{"formula": "TeSe2", "sg": "R-3m", "case": "sheet, 1 layer", "xc": "rVV10", "directionally averaged hole effective mass (harmonic mean) [m₀]": 0.668}
{"formula": "Fe₂YO₄", "sg": "P2/m, no. 10", "case": "iron-site gallium, 1 out of 8", "xc": "HISS", "M_tot per cell [μB]": 5}
{"formula": "GaPdLa₂", "sg": "P4/mmm, no. 123", "case": "(110)-oriented surface, thickness t = 10.3 Å", "xc": "PBEsol", "remark": "doubtful", "DOS within ~0.2 eV of E_F [states/eV per atom]": 0.893}
{"formula": "CsAsH₂", "sg": "Cm, no. 8", "case": "(010)-oriented surface, thickness t = 8.9 Å", "xc": "SCAN+rVV10", "remark": "doubtful: it includes the strain energy of another functional's geometry", "surface energy σ [J m⁻²]": 0.20}
{"formula": "Sn₄Ag₃", "sg": "C2/m, no. 12", "case": "(001)-oriented surface, thickness t = 11.1 Å", "xc": "HSE12s", "DOS within ~0.2 eV of E_F [states/eV per atom]": 0.303}
{"formula": "MoHf₃C₃N", "sg": "Amm2, no. 38", "xc": "r²SCAN", "589 nm reflectivity [%]": 44.08, "n(589 nm)": 2.635, "k at 589 nm": 2.374, "n(193 nm)": 2.194, "k at 193 nm": 2.023}
{"formula": "FeNaFr₂Cl₆", "sg": "Fm3̄m, no. 225", "case": "(110)-oriented surface, thickness t = 14.6 Å", "xc": "HSE06", "ionisation energy [eV]": 7.47}
{"formula": "scandium niobate (ScNbO₄)", "sg": "C2/m, no. 12", "case": "(100)-oriented surface, thickness t = 12.3 Å", "xc": "PBEsol", "ionisation energy [eV]": 7.56}